Calculated properties

With PBEsol, we obtain for NaLiTa2O6 (space group R3, rhombohedral) (uniaxially strained by +3% along [1-100]) an electron effective mass of 0.70 m_0.

With MACE-MPA-0+D3(BJ) (machine-learned potential), we obtain for TiSnS3Se (space group P3m1) (+0.8% biaxial strain in the (0001) plane) a lowest ω_opt(Γ) (< 0 if imaginary) of 28.86 1/cm.

Calculations on WSTe (space group P-6m2, hexagonal) with PET-MAD-S 1.6+D3(BJ) (machine-learned potential) yield a lowest ω_opt(Γ) (< 0 if imaginary) of 20.07 1/cm.

With LDA, we obtain for W2MoVS8 (space group Pmm2, orthorhombic) an electronic density of states near the Fermi level (within about 0.4 eV) of 0.237 states/eV per atom.

With rigid-ion Morse (force field), we obtain for ScZnAlO4 (space group R3m, rhombohedral) ((0001) biaxial strain, ε = -1%) a strain energy of 2.046 meV/atom and a direction-averaged in-plane stress σ_ip (positive for tension) of -3.150 GPa.

Calculations on TiSiO4 (space group C2, monoclinic) ((001) biaxial strain, ε = +0.5%) with LDA yield a calculated minimum vertical band gap of 3.711 eV.

With PET-OMat-S+D3(BJ) (machine-learned potential), we obtain for CsPt2Se3 (space group R-3m, rhombohedral) an atomic volume of 27.8 Å^3/atom.

With PBE, we obtain for BaHfGeCl (space group R3m, rhombohedral) a calculated energy gap of 0.00 eV.

Calculations on WSSe (space group P3m1, trigonal) (uniaxially strained by -0.75% along [11-20]) with GFN1-xTB (tight binding) (remark: doubtful) yield a directionally averaged hole effective mass (harmonic mean) of 0.867 m_0.

With GFN1-xTB (tight binding), we obtain for Cu7Zn (space group P2/m) (+0.8% biaxial strain in the (001) plane) an atomic volume of 14.7 Å^3/atom.

Calculations on zinc-blende GaP (space group F-43m) with MS2 yield an enthalpy of formation of -0.41 eV per atom. Measurements on it find a formation enthalpy of -24.8 kcal/mol (sphalerite, 298 K, from cell with red phosphorus, emf).

Calculations on NaBr2F (space group P4/mmm) (at 1 GPa) with r2SCAN+D4 yield an atomic volume of 22.5 Å^3/atom.

Calculations on ordered Ga0.5Al0.5N (space group R3m, rhombohedral) (pressurized to 0.5 GPa) with MACE-MPA-0 (machine-learned potential) yield an atomic volume of 11.1 Å^3/atom.

Calculations on L12 Pt3Ga (space group Pm-3m, cubic) with PBE yield an electronic density of states near the Fermi level (within about 0.2 eV) of 0.702 states/eV per atom, a ⟨v_F⟩ of 3.365 10⁵ m/s, a polycrystalline shear modulus in the Voigt-Reuss-Hill approximation of 78.23 GPa, a modulus of elasticity (Hill average) of 209.4 GPa, a C11 of 295.2 GPa and a C12 of 176.2 GPa.

With EAM (force field), we obtain for CoAg2Al5 (space group P-3m1, trigonal) (remark: doubtful: it relaxed to a cell whose proportions differ from the given one's by over 8%) a lowest ω_opt(Γ) (< 0 if imaginary) of 32.19 1/cm.

Calculations on HgSe2 (space group Pa-3, cubic) with LDA yield an atomic volume of 24.4 Å^3/atom.

With r2SCAN, we obtain for anatase HfO2 (space group I41/amd) an enthalpy of formation of -3.90 eV per atom. Measurements on HfO2 (phase not stated) find a formation enthalpy of -1113 kJ/mol (298 K).

With HSE06, we obtain for CsLaCl4 (space group R-3m) a calculated minimum vertical band gap of 6.220 eV.

With PBE, we obtain for La3Mn4Ni9B2 (space group P6/mmm) an enthalpy of formation of -0.28 eV per atom.

With MACE-MPA-0 (machine-learned potential), we obtain for CaNi2P2 (space group I4/mmm, tetragonal) (uniaxially strained by +3.6% along [001]) an atomic volume of 14.6 Å^3/atom.

With PBE, we obtain for ScGa2AlO6 (space group R3, rhombohedral) (at the lattice parameters of ScIn2AlO6) a mean nearest-neighbour distance of 1.961 angstrom and an average Ga-site bond length (6 nearest neighbors) of 2.116 angstrom.

With PBE, we obtain for Mn2Ni3Sb (space group P-3m1) an enthalpy of formation of -0.07 eV per atom.

Calculations on ordered PtS0.5Se1.5 (space group P2/m, monoclinic) (uniaxially strained by -1.5% along [010]) with PBE+D3(BJ) yield a largest S–ligand distance in the first coordination shell of 2.418 angstrom and an average transverse strain of 0.616 %.

With PBE, we obtain for TaV2MoCN3 (space group P3m1, trigonal) ((0001) biaxial strain, ε = -1.2%) a cell parameter a of 2.815 angstrom, a c-axis lattice parameter of 11.15 angstrom, a crystal density of 9.398 g/cm^3, a mean nearest-neighbour distance of 2.107 angstrom, a minimum first-shell distance around Mo of 2.160 angstrom and a largest Mo–ligand distance in the first coordination shell of 2.192 angstrom.

Calculations on Ni2PI (space group R-3m) with MACE-MPA-0 (machine-learned potential) (remark: doubtful: it relaxed to a cell whose proportions differ from the given one's by over 8%) yield an atomic volume of 18.3 Å^3/atom.

Calculations on PtNi3Si4 (space group P4mm) with PET-OMat-S (machine-learned potential) yield an atomic volume of 12.5 Å^3/atom.

Calculations on CsGeI3 (space group P2_1/m, monoclinic) (at the lattice parameters of RbGeI3) with SCAN yield a calculated minimum vertical band gap of 2.780 eV. Experimentally, unstrained CsGeI3 (R3m) has a band gap of 1.53 eV.

With SevenNet-0 (machine-learned potential), we obtain for Hf2TiC2O (space group I4/mmm) a polycrystalline shear modulus in the Voigt-Reuss-Hill approximation of 123.3 GPa, a modulus of elasticity (Hill average) of 314.4 GPa, a C11 of 378.2 GPa, a C12 of 196.9 GPa, a C13 of 109.3 GPa and a C33 of 504.8 GPa.

With PBE, we obtain for Ba3CrAs3 (space group Cmce) an atomic volume of 32.9 Å^3/atom.

Calculations on TaV4Mo (space group F-43m, cubic) with PET-OMAD-S (machine-learned potential) (remark: without LO-TO splitting) yield a highest phonon wavenumber at q = 0 (without LO–TO splitting) of 418 1/cm.

Calculations on ordered Hf0.5Zr0.5O2 (space group Pc, monoclinic) (uniaxially strained by +1% along [010]) with AM05 yield an atomic volume of 11.1 Å^3/atom.

Calculations on Nb2CGe MAX phase with LDA (remark: doubtful: it includes the strain energy of another functional's geometry) yield an enthalpy of formation of -0.62 eV per atom.